Calculated properties

compound  symmetry  system  theory  remark  substitution energy [eV]
Ru2NiAgAl6  C2  Zn substituting for Al (site 4 of 6), 1 in 18  BEEF-vdW  doubtful: it includes the strain energy of another functional's geometry  0.73
Zr$_{4}$AuAs  No. 124  substitutional Nb on the Zr site, 1 out of 16  HSE06  -  0.69
SrScAg$_{2}$  No. 123  substitutional Au on the Ag site, 1 out of 16  TM  doubtful: it includes the strain energy of another functional's geometry  -1.00
Co2Al5  P63/mmc  Ru substituting for Co (12-fold site), 1 in 8  PET-OMat-S (machine-learned potential)  -  -0.43
SnS2  R-3m  Hf substituting for Sn (site 2 of 2), 1 in 12  rVV10  -  -3.03
HfRh$_{6}$Ge$_{3}$P  No. 187  substitutional Sn on the Ge site, 1 out of 9  TM  doubtful: it includes the strain energy of another functional's geometry  0.84
TiPd$_{2}$Au$_{4}$  No. 12  substitutional Mo on the Ti site, 1 out of 4  MACE-MPA-0 (machine-learned potential)  -  2.55
Y$_{2}$Co$_{12}$P$_{7}$  No. 174  substitutional Sc on the Y site (15-fold site), 1 out of 4  PBEsol  -  -0.06
rock-salt GaN  -  substitutional Sc on the Ga site, 1 out of 16  HSE06  -  -3.84
VAgGa  No. 129  substitutional Ta on the vanadium site, 1 out of 8  PET-OMat-S (machine-learned potential)  -  0.47
RuCo$_{4}$Si$_{5}$  No. 123  substitutional Cu on the Co site (next to 5 Co, 1 Ru and 8 Si), 1 out of 16  r2SCAN  doubtful  0.10
Ta$_{3}$Ti$_{2}$VC$_{6}$  No. 2  substitutional Nb on the Ta site (site 2 of 2), 1 out of 6  SCAN+rVV10  doubtful: it includes the strain energy of another functional's geometry  0.03
In$_{2}$GaAl$_{3}$Sb$_{6}$  No. 6  substitutional Si on the Sb site (site 4 of 6), 1 out of 24  PBEsol  doubtful  0.85
Pt$_{12}$GaSn$_{3}$  No. 123  substitutional Au on the Pt site (site 2 of 5), 1 out of 24  TM  doubtful: it includes the strain energy of another functional's geometry  0.70
cubic PdSe$_{2}$  -  substitutional Be on the Pd site, 1 out of 8  MACE-MPA-0 (machine-learned potential)  -  0.43
GaS  No. 166  substitutional Mo on the S site, 1 out of 14  r²SCAN+rVV10  -  5.44
HgGa$_{4}$As$_{4}$Se  No. 160  substitutional S on the Se site, 1 out of 4  LDA  doubtful: it includes the strain energy of another functional's geometry  -0.33
La$_{2}$Zr$_{2}$GeO$_{9}$  No. 12  substitutional P on the O site (site 3 of 7), 1 out of 18  r²SCAN+D3(BJ)-ATM  -  5.76
MgGa2  I4/mmm  Al substituting for Mg, 1 in 9  PET-OMat-S (machine-learned potential)  -  0.31
ZrMoAl6  P4/mmm  Nb substituting for Zr, 1 in 4  r2SCAN  -  0.10
MnP-type WP  -  substitutional B on the P site, 1 out of 16  r²SCAN-L  doubtful: it includes the strain energy of another functional's geometry  0.89
L12 TaIr$_{3}$  No. 221  substitutional Bi on the Ta site, 1 out of 8  PET-OMAD-S (machine-learned potential)  -  4.02
ZrS  No. 129  substitutional Mg on the Zr site, 1 out of 16  MACE-MPA-0 (machine-learned potential)  -  0.73
WCrFeAl  No. 216  substitutional Si on the Al site, 1 out of 8  PET-OMat-S (machine-learned potential)  -  -0.28
GaAl$_{3}$P$_{4}$  No. 25  substitutional Hg on the Al site (site 1 of 2), 1 out of 12  r2SCAN  doubtful  2.80
K$_{3}$Ir$_{2}$O$_{6}$  No. 148  substitutional Rb on the K site, 1 out of 12  r²SCAN+SOC  doubtful: it includes the strain energy of another functional's geometry  0.14
ZrTi$_{2}$NbN$_{4}$  No. 99  substitutional Sn on the Ti site (site 1 of 2), 1 out of 8  PET-OMAD-S (machine-learned potential)  -  5.97
Ca4InSb  P4/mmm  P substituting for Sb, 1 in 4  r²SCAN+D3(BJ)-ATM  -  0.19
AgCuIn$_{2}$Te$_{4}$  No. 121  substitutional Cd on the Ag site, 1 out of 4  vdW-DF3-opt2  doubtful: it includes the strain energy of another functional's geometry  -0.15
Ta$_{4}$GaAlC$_{2}$  No. 187  substitutional N on the C site, 1 out of 8  HSE06  doubtful: it includes the strain energy of another functional's geometry  -0.13
ilmenite-type CuVO$_{3}$  No. 148  substitutional Y on the vanadium site, 1 out of 8  PBEsol  -  -0.80
V$_{4}$HfTiO$_{10}$  No. 38  substitutional N on the O site (next to 1 Hf and 2 V), 1 out of 30  r²SCAN+D3(BJ)-ATM  doubtful: it includes the strain energy of another functional's geometry  3.25